Simulation summary

Calculations on LaTaGe (P4/nmm) with OFR2 yield an average DOS within approximately ±0.2 eV of the Fermi level of 0.695 states/eV per atom. With PET-OMat-S (machine-learned potential), we obtain for monoclinic ordered IrPTe$_{0.5}$S$_{0.5}$ (P2$_{1}$) an isotropic shear modulus μ (Hill approximation) of 103.8 GPa, a Hill-averaged Young's modulus of 257.1 GPa, a max. Γ phonon freq. (computed cell) of 419.9 cm⁻¹, an E$_{mix}$ (ref. IrPTe and IrPS, both P213) of 85.29 meV per atom, a ν$_{H}$ of 0.239 and a v$_{L}$ (polycrystal) of 5.570 km s⁻¹. Calculations on orthorhombic Ta$_{2}$SiC (Immm) with r²SCAN (remark: without LO-TO splitting) yield an ω$_{max}$(Γ) of 762 cm⁻¹. Calculations on monoclinic ordered AgInS$_{0.5}$Te$_{1.5}$ (C2) (at 1.5 GPa) with DFT-LDA (remark: without LO-TO splitting) yield an ω$_{max}$(Γ) of 302 cm⁻¹.